First-principles data

Task: estimate the DFT-r2SCAN result for CoAuSe2 [No. 166].
Answer: theoretical VBM–CBM gap 0.00 eV

Task: estimate the DFT-r2SCAN result for CoPa2S6 [P21/c].
Answer: electron effective mass m_e* at 14° from c 1.7 m_0, effective mass of conduction electrons along a direction inclined 14° to the reciprocal lattice vector a* 2.9 m_0 and m_e*[010] 9.4 m_0

Task: estimate the DFT-r2SCAN result for Ti7MoN8 [Fm-3m].
Answer: Drude plasma frequency 5.00 eV, rms band velocity at the Fermi level 4.62 ×10⁵ m/s and bulk resistivity × electron mean free path 9.54 ×10⁻¹⁶ Ω m²

Q: What does DFT-r2SCAN give for Ba2MgAg7 [No. 115]?
A: The unscreened Drude plasma energy is 4.40 eV, the minimum principal-axis bare plasma energy ħω_p,min is 3.96 eV, the lowest plasmon energy ħω_pl is 7.71 eV, the localized surface plasmon resonance quality factor −ε_1/ε_2 at 633 nm is 1.0, the fraction of incident sunlight absorbed by an opaque specimen is 30 % and the daylight transmittance of a 10 nm film is 37 %.